r2SCAN gives CaB<sub>5</sub>O<sub>7</sub>F<sub>3</sub> (space group #36) a strongest infrared line wavenumber of 1025 cm-1, a maximum IR mode intensity of 2298 km/mol, a sum of IR intensities of 12656 km/mol and a highest LO frequency of the IR-active modes of 1500 cm-1.
r2SCAN+U and HSE06 predicts that V<sub>3</sub>W(PO<sub>4</sub>)<sub>6</sub> (space group #1) (remark: signs depend on the cell's orientation) has a piezoelectric coefficient e21 of -0.11 C/m², a piezoelectric coefficient e22 of 0.10 C/m², a piezoelectric coefficient e23 of 0.12 C/m², a piezoelectric coefficient e24 of -0.28 C/m², a piezoelectric coefficient e25 of 0.27 C/m² and a piezoelectric coefficient e26 of 0.02 C/m².